compound; space group; functional; largest site-resolved magnetic moment [Bohr magnetons]; saturation magnetization [T]; FM stabilisation energy against the most favourable competing order [meV per magnetic atom]
CuSr4O5; Pmmn, No. 59; DFT-r2SCAN; 0.47; 0.00; -80
Rh2Ni2O5; C2/m, No. 12; r2SCAN+U; 1.69; 0.00; -35